Simulation summary

According to r2SCAN+rVV10, Rb$_{5}$AtCl$_{4}$ in C2/m has an average Bader volume per Rb atom of 29.4 Å^3, an average Bader volume per At atom of 63.6 Å^3 and an average Bader volume per Cl atom of 41.0 Å^3.

At the r²SCAN level, Ca3LaIn4 in R-3m shows an average Bader volume per Ca atom of 15.7 Å^3, an average Bader volume per La atom of 26.3 Å^3 and an average Bader volume per In atom of 39.9 Å^3.

According to r²SCAN, MnCuBi$_{2}$S$_{5}$ in Cmc2$_{1}$ has an average Bader volume per Bi atom of 23.6 Å^3, an average Bader volume per Cu atom of 13.0 Å^3, an average Bader volume per Mn atom of 10.6 Å^3 and an average Bader volume per S atom of 25.5 Å^3.

According to r2SCAN+rVV10, Bi$_{2}$Ca$_{2}$Ra$_{2}$S in I4/mmm has an average Bader volume per Ra atom of 37.7 Å^3, an average Bader volume per Ca atom of 15.1 Å^3, an average Bader volume per Bi atom of 63.2 Å^3 and an average Bader volume per S atom of 30.1 Å^3.

At the r²SCAN level, TiVCrMn in P4mm shows an average Bader volume per Ti atom of 11.4 Å^3, an average Bader volume per V atom of 11.9 Å^3, an average Bader volume per Cr atom of 15.8 Å^3 and an average Bader volume per Mn atom of 16.5 Å^3.

According to r²SCAN, GaY$_{3}$N$_{2}$ in P6$_{3}$/mmc has an average Bader volume per Y atom of 14.6 Å^3, an average Bader volume per Ga atom of 31.5 Å^3 and an average Bader volume per N atom of 16.4 Å^3.

At the r²SCAN level, YZr2Rh in P4mm shows an average Bader volume per Y atom of 17.7 Å^3, an average Bader volume per Zr atom of 22.7 Å^3 and an average Bader volume per Rh atom of 25.8 Å^3.

At the r2SCAN+rVV10 level, C$_{20}$H$_{18}$Br$_{2}$O$_{4}$ in P$\bar{1}$ shows an average Bader volume per C atom of 9.7 Å^3, an average Bader volume per H atom of 6.1 Å^3, an average Bader volume per O atom of 15.8 Å^3 and an average Bader volume per Br atom of 34.8 Å^3.

At the r²SCAN level, PdAs$_{2}$ in Pnnm shows an average Bader volume per Pd atom of 17.2 Å^3 and an average Bader volume per As atom of 19.6 Å^3.

According to r²SCAN, SrPdIn2Si in I4mm has an average Bader volume per Sr atom of 19.4 Å^3, an average Bader volume per Pd atom of 24.9 Å^3, an average Bader volume per In atom of 22.9 Å^3 and an average Bader volume per Si atom of 24.9 Å^3.

According to r²SCAN, In$_{5}$PtZr in P4/mmm has an average Bader volume per Zr atom of 17.6 Å^3, an average Bader volume per Pt atom of 24.3 Å^3 and an average Bader volume per In atom of 22.7 Å^3.

At the r2SCAN+rVV10 level, VAg$_{2}$RbS$_{4}$ in Ama2 shows an average Bader volume per Rb atom of 29.4 Å^3, an average Bader volume per Ag atom of 21.5 Å^3, an average Bader volume per V atom of 9.4 Å^3 and an average Bader volume per S atom of 30.3 Å^3.